First-principles data

## cubic NiMnSb(110) on a tetragonal CdSnAs<sub>2</sub>(110) substrate
r²SCAN+rVV10 results
smallest cross-interface atomic separation: 2.33 Å
dipole potential step across the interface: -0.02 eV

## AgMg(110) in contact with N-terminated tungsten carbide-type TaN(0001)
r²SCAN+rVV10 results
remark: this method failed its lab check
interface separation energy: 3.30 J m-2
adhesion work (no more than twice the surface energy of the metal): 2.18 J m-2
θ<sub>c</sub>: 0 degrees

## crystalline W<sub>3</sub>YN<sub>4</sub> deposited on a-HfSiO<sub>4</sub>, with 7 interfacial O atoms per nm²
r2SCAN meta-GGA results
remark: a learned potential made the glass
vacuum work function of the separated metal slab: 3.891 eV

## hexagonal TaS<sub>2</sub>(0001) on a rhombohedral Bi<sub>2</sub>Te<sub>2</sub>S(0001) substrate
r²SCAN+rVV10 results
smallest cross-interface atomic separation: 3.46 Å
dipole potential step across the interface: 0.63 eV

## CaZr<sub>0.75</sub>Ti<sub>0.25</sub>O<sub>3</sub>/YScO<sub>3</sub> heterostructure (substrate: CaZr<sub>0.75</sub>Ti<sub>0.25</sub>O<sub>3</sub>(001))
a dielectric-dependent hybrid + spin-orbit coupling results
valence band lineup (CaZr<sub>0.75</sub>Ti<sub>0.25</sub>O<sub>3</sub> measured from YScO<sub>3</sub>): -0.363 eV
computed E<sub>g</sub>(CaZr<sub>0.75</sub>Ti<sub>0.25</sub>O<sub>3</sub>): 4.994 eV
computed E<sub>g</sub>(YScO<sub>3</sub>): 6.642 eV

## Zr<sub>2</sub>Si/Si(110) contact, with N segregation
r²SCAN with HSE06 band edges results
remark: this method failed its lab check
Φ<sub>Bn</sub>: 0.33 eV
Φ<sub>Bp</sub>: 0.79 eV

## Au(111) in contact with diamond-type C(111)
r²SCAN+rVV10 results
equilibrium interface separation d<sub>eq</sub>: 2.37 Å

## cubic RuAl(100)/cubic Si(100) contact
r²SCAN+rVV10 with HSE06 band edges results
remark: this method failed a lab check: a barrier's change between two metals on one substrate
Φ<sub>Bn</sub>: 0.60 eV
Φ<sub>Bp</sub>: 0.52 eV